{"compound": "SrIn₂NpBr₈", "space_group": "P2/m", "method": "r²SCAN+U", "dNN(Np–Br) [Å]": 2.71, "dNN(Sr–Br) [Å]": 3.04, "dNN(In–Br) [Å]": 3.05}
{"compound": "Fr₂PbF₆", "space_group": "P3̄m1", "method": "r²SCAN", "dNN(Pb–F) [Å]": 2.08, "dNN(Fr–F) [Å]": 3.18}
{"compound": "ScPd₅Al", "space_group": "P4/mmm", "method": "r²SCAN", "dNN(Pd–Al) [Å]": 2.49, "shortest Pd–Pd distance [Å]": 2.82, "dNN(Sc–Pd) [Å]": 2.82}
{"compound": "Ba₅Ag₂Zn", "space_group": "I4/mcm", "method": "r²SCAN", "shortest Ag–Ag distance [Å]": 2.88, "dNN(Ba–Ag) [Å]": 3.54, "dNN(Ba–Zn) [Å]": 3.75}